First-principles data

At the DFT (PBEsol) level, a neutral P monovacancy (VP) (site 1 of 4) in AsNb8P7 [P1] (32-atom cell) shows a mean outward shift of the defect site's first shell of neighbours of 0.011 Å and a largest shift of a host atom of 0.051 Å.
At the DFT (PBEsol) level, neutral P on the Ni site (PNi) (12-fold site) in FeNi3P2 [C2/c] (24-atom cell) shows a mean outward shift of the defect site's first shell of neighbours of 0.040 Å and a largest shift of a host atom of 0.831 Å.
At the DFT (PBEsol) level, neutral Fe on the Co site (FeCo) in CoFe5 [P4/mmm] (24-atom cell) shows a mean outward shift of the defect site's first shell of neighbours of 0.001 Å and a largest shift of a host atom of 0.005 Å.
At the r²SCAN+rVV10 level, a neutral H monovacancy (VH) (site 2 of 3) in CoC6N6H8O2 [C2/m] (46-atom cell) shows a mean outward shift of the defect site's first shell of neighbours of 0.133 Å and a largest shift of a host atom of 0.188 Å.
According to r2SCAN meta-GGA, a neutral Ca monovacancy (VCa) in Br3CaK [R-3] (30-atom cell) has a mean outward shift of the defect site's first shell of neighbours of 0.072 Å and a largest shift of a host atom of 0.360 Å.
According to HSE06 hybrid DFT, a neutral Mn monovacancy (VMn) in F2Mn [Pbcn] (24-atom cell) has a mean outward shift of the defect site's first shell of neighbours of 0.252 Å and a largest shift of a host atom of 0.366 Å.
According to r2SCAN meta-GGA, a neutral Ge monovacancy (VGe) (next to 1 Ge, 1 Rh and 7 Y) in Ge3RhY3 [P-1] (28-atom cell) has a mean outward shift of the defect site's first shell of neighbours of 0.015 Å and a largest shift of a host atom of 0.217 Å.
According to r2SCAN meta-GGA, a neutral Ag monovacancy (VAg) in Ag2Au3In [Pmmn] (24-atom cell) has a mean outward shift of the defect site's first shell of neighbours of -0.049 Å and a largest shift of a host atom of 0.161 Å.
At the r2SCAN meta-GGA level, a neutral Ga vacancy (next to 1 Ga and 3 P) in Ga3P2As [C2/m] (36-atom cell) shows a mean outward shift of the defect site's first shell of neighbours of 0.022 Å and a largest shift of a host atom of 0.513 Å.
At the r2SCAN meta-GGA level, a neutral Zn monovacancy (VZn) (site 2 of 3) in Mg2Te7Zn5 [Imm2] (28-atom cell) shows a mean outward shift of the defect site's first shell of neighbours of -0.147 Å and a largest shift of a host atom of 0.253 Å.
According to r2SCAN meta-GGA, a neutral Zn-on-P antisite (5-fold site) in Ca2Ir4ZnP3 [P-4m2] (30-atom cell) has a mean outward shift of the defect site's first shell of neighbours of 0.138 Å and a largest shift of a host atom of 0.406 Å.
According to r2SCAN meta-GGA, a neutral Sc monovacancy (VSc) (next to 1 B and 5 Cl) in BBrCl4Sc4 [C2/m] (30-atom cell) has a mean outward shift of the defect site's first shell of neighbours of 0.097 Å and a largest shift of a host atom of 0.212 Å.
According to r2SCAN meta-GGA, a neutral Pt monovacancy (VPt) (next to 5 Pd and 7 Pt) in Pd3Pt4 [Immm] (35-atom cell) has a mean outward shift of the defect site's first shell of neighbours of -0.052 Å and a largest shift of a host atom of 0.092 Å.
At the r2SCAN meta-GGA level, a neutral Zr monovacancy (VZr) (site 1 of 2) in C7Hf4Zr3 [R-3m] (42-atom cell) shows a mean outward shift of the defect site's first shell of neighbours of 0.129 Å and a largest shift of a host atom of 0.131 Å.
At the r2SCAN meta-GGA level, a neutral Ir-on-Ga antisite (site 1 of 3) in Y2RuIr3Ga4 [P-4m2] (30-atom cell) shows a mean outward shift of the defect site's first shell of neighbours of 0.057 Å and a largest shift of a host atom of 0.064 Å.
At the r2SCAN meta-GGA level, neutral Ru on the Ir site (RuIr) in Al3Cu2Ir2Ru3 [P-1] (30-atom cell) shows a mean outward shift of the defect site's first shell of neighbours of -0.002 Å and a largest shift of a host atom of 0.023 Å.
At the r2SCAN meta-GGA level, a neutral Mg monovacancy (VMg) (next to 3 Hf, 3 Mg and 8 Pt) in HfMg2Pt3 [P-3m1] (36-atom cell) shows a mean outward shift of the defect site's first shell of neighbours of -0.025 Å and a largest shift of a host atom of 0.395 Å.
At the HSE06 hybrid DFT level, a neutral Sr monovacancy (VSr) (site 1 of 4) in O11Sr4Zr4 [P1] (38-atom cell) shows a mean outward shift of the defect site's first shell of neighbours of 0.205 Å and a largest shift of a host atom of 0.333 Å.
According to r2SCAN meta-GGA, a neutral Sr vacancy (site 1 of 2) in Sr4HfCoO8 [Cmmm] (28-atom cell) has a mean outward shift of the defect site's first shell of neighbours of 0.126 Å and a largest shift of a host atom of 0.239 Å.
According to r2SCAN meta-GGA, a neutral O monovacancy (VO) (site 3 of 3) in O3PY3 [P-1] (28-atom cell) has a mean outward shift of the defect site's first shell of neighbours of 0.058 Å and a largest shift of a host atom of 0.132 Å.
At the r2SCAN meta-GGA level, a neutral Sc monovacancy (VSc) (site 3 of 3) in C5Sc8 [C2/m] (26-atom cell) shows a mean outward shift of the defect site's first shell of neighbours of 0.222 Å and a largest shift of a host atom of 0.409 Å.
According to r2SCAN meta-GGA, neutral Mg on the Sr site (MgSr) (site 3 of 5) in CaMgSr14 [P4/mmm] (32-atom cell) has a mean outward shift of the defect site's first shell of neighbours of -0.112 Å and a largest shift of a host atom of 0.214 Å.
At the r2SCAN meta-GGA level, a neutral Hg monovacancy (VHg) (site 3 of 3) in Hg3SeTe4Zn2 [Imm2] (30-atom cell) shows a mean outward shift of the defect site's first shell of neighbours of -0.289 Å and a largest shift of a host atom of 0.326 Å.
According to r2SCAN meta-GGA, a neutral Sr vacancy (4-fold site) in Sr5BiAs2 [I4/mcm] (32-atom cell) has a mean outward shift of the defect site's first shell of neighbours of 0.152 Å and a largest shift of a host atom of 0.257 Å.